Calculated properties

HISS predicts that CaAu2Zn5 in Immm, no. 71 has a near-Fermi-level density of states (DOS, window half-width ≈ 0.2 eV) of 0.321 states/eV per atom. PBEsol+SOC predicts that the (010) surface of MnFe2Co3 in Cmmm (4.0 Å film) has a near-Fermi-level density of states (DOS, window half-width ≈ 0.2 eV) of 1.016 states/eV per atom, a maximum local spin moment of 3.133 Bohr magnetons and a maximum absolute m_orb over all atomic sites of 0.077 Bohr magnetons.